tetragonal copper monoxide (P42/mmc) by WC (remark: doubtful: it includes the strain energy of another functional's geometry) => formation enthalpy -0.57 eV/atom [expt.: CuO (C2/c): formation enthalpy = -157 kJ/mol (298 K)]
rhombohedral Mg3SeO6 (R-3) by PBEsol (remark: doubtful) => formation enthalpy -2.06 eV/atom
Al2Cl5F (I4/mmm) by vdW-DF-cx (remark: doubtful: it includes the strain energy of another functional's geometry) => formation enthalpy -1.65 eV/atom
Mg3ZnO4 (Cmmm) by SevenNet-l3i5 (machine-learned potential) => formation enthalpy -2.35 eV/atom
monoclinic Tl3AsSe2S (Cm) by r2SCAN => formation enthalpy -0.39 eV/atom
MgZnO2 (Ama2) by MACE-MPA-0 (machine-learned potential) => formation enthalpy -2.15 eV/atom
monoclinic Zr2Nb3SiCN3 (Cm) by r2SCAN (remark: doubtful: it includes the strain energy of another functional's geometry) => formation enthalpy -0.93 eV/atom
rhombohedral MgPbSSe (R3m) by PBE => formation enthalpy -0.89 eV/atom
monoclinic PdPt3Ge2Si2 (Pm) by PBEsol (remark: doubtful: it includes the strain energy of another functional's geometry) => formation enthalpy -0.55 eV/atom
SnSi4GeC4 (Cm) by PBE => formation enthalpy 0.20 eV/atom
alpha-quartz silicon(IV) oxide by WC (remark: doubtful: it includes the strain energy of another functional's geometry) => formation enthalpy -2.77 eV/atom [expt.: formation enthalpy = -910 kJ/mol, or -3.14 eV/atom (α quartz, 298 K)]
orthorhombic intermetallic Cu3Al (Pmmn) by PBE => formation enthalpy -0.19 eV/atom [expt.: Cu3Al (phase not stated): formation enthalpy = -16.8 kcal/mol (298 K)]